Pd6GeSi2 in P-62m
functional: MACE-MPA-0 (machine-learned potential)
softest optical mode frequency at q = 0 (negative if unstable): 27.65 1/cm

CuO in P42/mmc, on the lattice of AgO
functional: SevenNet-l3i5 (machine-learned potential)
C11: -13.76 GPa
C12: 71.74 GPa
C13: -13.22 GPa
C33: 135.8 GPa
C44: -284.1 GPa

GeSiCSn in Pmm2, pressurized to 16 GPa
functional: PET-MAD-S 1.6 (machine-learned potential)
cell volume per atom: 15.9 Å^3/atom

Ni4PtFe5 in P4/mmm, strained +1.8% in shear between [100] and [001]
functional: DFT (PBEsol)
⟨dNN⟩: 2.475 Å
shortest Fe–neighbor distance in the first coordination shell: 2.466 Å
longest Fe bond length in the first coordination shell: 2.674 Å

Y2LuScO6 in I-42m
functional: SevenNet-l3i5+D3(BJ) (machine-learned potential)
cell volume per atom: 14.1 Å^3/atom

Hg5S2Se3 in I-4m2
functional: Stillinger-Weber (force field)
incompressibility: 58 GPa

Mg2GeSiN4 in Pc, strained +1.5% in shear between [100] and [010]
functional: DFT (PBEsol)
average electron effective mass: 0.30 m0

1T'-TaTe2 in C2/m, -1.5% biaxial strain parallel to (001), zero out-of-plane strain
functional: rev-vdW-DF2
mean density of states in a window of roughly ±0.2 eV centred on EF: 0.355 states/eV per atom
strain energy: 4.525 meV per atom
⟨σ∥⟩ (tension positive): -1.925 GPa

Pd2Ge in P63/mmc
functional: rev-vdW-DF2
mean density of states in a window of roughly ±0.2 eV centred on EF: 0.575 states/eV per atom

GaB2N2P in P3m1, in the unit cell of AlB2N2P
functional: DFT (PBE)
C13: 101.5 GPa
C33: 568.3 GPa
C44: 140.8 GPa
Poisson's ratio from the Hill-averaged bulk and shear moduli: 0.254
longitudinal wave speed cL in a polycrystal: 9.671 km s⁻¹
transverse elastic wave velocity in the polycrystal: 5.556 km s⁻¹

CrWN in P4/nmm
functional: DFT (PBE)
unit-cell parameter a: 2.973 Å
lattice constant c: 7.326 Å
ρ: 12.82 g/cm^3
⟨dNN⟩: 2.068 Å
shortest Cr–neighbor distance in the first coordination shell: 2.032 Å
longest Cr bond length in the first coordination shell: 2.032 Å

Ba3Al2ZrO8 in Cm
functional: PBE+U
average electron effective mass: 0.56 m0

Pd2Si in P63/mmc
functional: revPBE
mean density of states in a window of roughly ±0.2 eV centred on EF: 0.437 states/eV per atom

TiPtPd2Si4 in Pm, -3% uniaxial strain along [010]
functional: DFT (PBEsol)
unit-cell parameter a: 5.603 Å
lattice constant b: 3.361 Å
lattice constant c: 6.292 Å
ρ: 7.962 g/cm^3
⟨dNN⟩: 2.460 Å
shortest Si–neighbor distance in the first coordination shell: 2.424 Å

ZrGeTe in P4/nmm, uniaxial strain ∥ [001]: -2.4%
functional: PET-OMat-S+D3(BJ) (machine-learned potential)
softest optical mode frequency at q = 0 (negative if unstable): 101.2 1/cm

In3AsSb2 in Imm2, uniaxial strain ∥ [100]: -0.75%
functional: DFT (PBE)
remark: without LO-TO splitting
highest phonon wavenumber at q = 0 (without LO–TO splitting): 197 1/cm

Ta2Nb2WP5 in R-3m
functional: DFT (PBEsol)
ρ: 9.400 g/cm^3
⟨dNN⟩: 2.465 Å
unit-cell parameter a: 3.551 Å
lattice constant c: 43.01 Å
average nearest-neighbor distance at the 6-coordinate P site: 2.503 Å

BaCaW2S6 in P4/mmm
functional: SevenNet-l3i5 (machine-learned potential)
C44: 14.20 GPa
Poisson's ratio from the Hill-averaged bulk and shear moduli: 0.385
longitudinal wave speed cL in a polycrystal: 4.803 km s⁻¹
transverse elastic wave velocity in the polycrystal: 2.075 km s⁻¹
Debye temperature derived from elastic moduli: 248.5 K

Mo3ZnLa2O10 in I-4m2
functional: MACE-MPA-0 (machine-learned potential)
G_Hill: 38.76 GPa
Young's modulus (Voigt–Reuss–Hill average): 103.3 GPa
C11: 229.0 GPa
C12: 79.01 GPa
C13: 72.39 GPa
C33: 102.1 GPa

CrReO4 in C2/m
functional: PBE+U
formation energy from the elements: -2.14 eV/atom

Pb2TiSnO6 in Amm2, +6.75% shear strain between [001] and [010]
functional: PBE0
calculated band gap Eg: 3.94 eV

MoTaZr2C4 in C2/m, +1.5% isotropic strain within the (100) plane
functional: PET-OMat-S (machine-learned potential)
strain energy: 8.280 meV per atom
⟨σ∥⟩ (tension positive): 7.412 GPa

ordered Sn0.25Si0.75 in R3m
functional: GFN1-xTB (tight binding)
cell volume per atom: 24.4 Å^3/atom

InTi3N4 in Pm-3m
functional: DFT (r2SCAN)
remark: without LO-TO splitting
highest phonon wavenumber at q = 0 (without LO–TO splitting): 638 1/cm

ordered In0.5Ga0.5N in P3m1
functional: DFT (PBEsol)
remark: without LO-TO splitting
highest phonon wavenumber at q = 0 (without LO–TO splitting): 646 1/cm

AlInScN3 in C2/m
functional: PET-OMat-S (machine-learned potential)
cell volume per atom: 11.2 Å^3/atom

MgHgPd2O4 in C2/m
functional: DFT-LDA
ρ: 8.323 g/cm^3
⟨dNN⟩: 1.941 Å
unit-cell parameter a: 12.36 Å
lattice constant b: 3.049 Å
lattice constant c: 5.346 Å
cell angle beta (conventional cell): 96.51 °

Ni5Pt2Fe3 in C2/m
functional: DFT (PBE)
mean density of states in a window of roughly ±0.2 eV centred on EF: 1.134 states/eV per atom
spin polarisation in the vicinity of the Fermi level: -67.94 %
largest atomic spin magnetic moment: 2.801 μ_B

Ta4HfC2N3 in R3m, pressurized to 8 GPa
functional: DFT (PBEsol)
remark: doubtful
lattice constant c: 38.23 Å

CrMoO6 in Amm2, +2.4% isotropic strain within the (001) plane
functional: DFT (PBEsol)
longest Cr bond length in the first coordination shell: 1.789 Å
out-of-plane strain normal to (001): -2.602 %

RuHfBa2O6 in P4/mmm, +1.6% biaxial strain parallel to (001), zero out-of-plane strain
functional: DFT (PBEsol)
remark: not the ground state; doubtful
strain energy: 8.598 meV per atom
⟨σ∥⟩ (tension positive): 5.931 GPa

PbBi2TiO6 in R3, -1% biaxial strain in the (0001) plane
functional: PBE0
remark: doubtful: the k-points may have missed a band edge, or a crossing of bands
calculated minimum direct energy gap: 4.138 eV